First-principles data

Interstitial Ir in α-quartz SiO2 (P3221) (charge +1, spin 1, about C2 symmetry, nucleus: Ir with 2 O at 2.08 Å, part of the defect and with the most spin) was studied in DD-PBE0 on HSE06 geometries (remark: transition-metal guests' couplings missed their lab check; the orbital term is left out, and may be large; the isotropic part lacks core polarization), where its axial ¹⁹³Ir hyperfine coupling b (A∥ = a + 2b) equals 4.30 MHz.
Within PBEsol on HSE06 geometries, Ir replacing Ga (Ir_Ga) in GaInO₄Zn (P2/m, #10) (Ga and Zn ordered in rows, charge +3, spin 1/2, about Cs symmetry, nucleus: Ir with 5 O at 1.79 to 2.04 Å, part of the defect and with the most spin) (remark: transition-metal guests' couplings missed their lab check; the orbital term is left out, and may be large; the isotropic part lacks core polarization) is found to have an axial ¹⁹³Ir hyperfine coupling b (A∥ = a + 2b) of -16.0 MHz.